DFT results

Si(111), with one H on each top Si atom, etch step (*Si)GeHCl2 + HCl(g) → *SiH + GeHCl3(g) (HCl breaking the last Ge-Si back bond), 1.15 nm² cell; r²SCAN+rVV10; Ge-Cl distance at the transition state (a bond that the reaction forms): 2.68 Å; Si-H distance at the transition state (a bond that the reaction forms): 1.75 Å; chlorine–hydrogen separation in the transition state for the bond that breaks: 1.80 Å; germanium–silicon separation in the transition state for the bond that breaks: 2.73 Å; lower-bound value of the transition structure's imaginary frequency: 791 cm^-1